Formula	Space group	System	Method	Result
NiPdCoMn (110) surface	#25	6.4 Å film	revPBE	electronic DOS in a window of about ±0.2 eV centered on the Fermi energy 0.880 states/eV per atom; spin polarization near the Fermi level -66.98 %; maximum site-projected spin moment 3.978 Bohr magnetons
Pd5PtGe3	Amm2	(010) surface, 17.3 Å film	DFT (PBE)	electronic DOS in a window of about ±0.2 eV centered on the Fermi energy 0.260 states/eV per atom